First-principles data

Crystal; Space group; Case; Functional; Result
tetragonal MgCd₂Sn; #123; -; MS1; density of states N(E) averaged over approximately EF ± 0.2 eV 0.387 states/eV per atom
SrTl; Pm-3m; on the lattice of SrCd; DFT-LDA; "density of states N(E) averaged over approximately EF ± 0.2 eV 0.552 states/eV per atom; mean magnitude of the group velocity on the Fermi surface 7.558 10⁵ m/s"
Hf2Mo; Cmcm; -1% uniaxial strain along [010]; r2SCAN meta-GGA; density of states N(E) averaged over approximately EF ± 0.2 eV 1.022 states/eV per atom
tetragonal PdAuZn; #107; under biaxial strain of +2.25% in the (001) plane; HSE12s; "density of states N(E) averaged over approximately EF ± 0.2 eV 0.282 states/eV per atom; mean magnitude of the group velocity on the Fermi surface 10.38 10⁵ m/s; ΔE vs. the undeformed cell 3.864 meV/atom; average in-plane stress (tensile positive) 1.700 GPa"
rhombohedral In₃P₂; #166; cell parameters taken from In₃As₂; r2SCAN meta-GGA; density of states N(E) averaged over approximately EF ± 0.2 eV 0.257 states/eV per atom
orthorhombic MnCo₂Sn₃; #65; under biaxial strain of +1% in the (100) plane; DFT (PBEsol); "density of states N(E) averaged over approximately EF ± 0.2 eV 0.628 states/eV per atom; spin polarization P close to the Fermi level -21.01 %; highest spin moment of any atom 2.587 μB; ΔE vs. the undeformed cell 2.434 meV/atom; average in-plane stress (tensile positive) 2.421 GPa"
cubic CoIn; #221; cell parameters taken from RhIn; r2SCAN meta-GGA; "density of states N(E) averaged over approximately EF ± 0.2 eV 0.889 states/eV per atom; mean magnitude of the group velocity on the Fermi surface 4.040 10⁵ m/s; spin polarization P close to the Fermi level -61.12 %; highest spin moment of any atom 1.250 μB"
cubic Ti₆ZnSn; #200; -; DFT (PBEsol); "density of states N(E) averaged over approximately EF ± 0.2 eV 1.193 states/eV per atom; Hill-averaged shear modulus GH 64.07 GPa; E_VRH 163.5 GPa; elastic constant C11 220.7 GPa; elastic constant C12 72.29 GPa; elastic constant C44 58.10 GPa"